Computed values

* TiSn2Se6 in R-3: r2SCAN+D3(BJ) (remark: doubtful: it relaxed to a cell whose proportions differ from the given one's by over 8%) elastic stiffness constant C33 26.05 GPa, elastic stiffness constant C44 8.98 GPa, Poisson's ratio (Voigt–Reuss–Hill average) 0.268
* GaB2P3 in P3m1: PET-OMAD-S (machine-learned potential) (remark: doubtful: the cell isn't fully relaxed; without LO-TO splitting) highest optical phonon frequency at Γ 746 1/cm
* ordered AlP0.25As0.5Sb0.25 in I-4, on the lattice of Ga4PAs2Sb: r²SCAN ⟨dNN⟩ 2.439 Å, average Al-site bond length (4 nearest neighbors) 2.483 Å
* reidite (ZrSiO4), at 15 GPa: r²SCAN static k value 13.9; vs experiment: ZrSiO4 (zircon, I41/amd) at ambient pressure: static permittivity = 12 (293 K)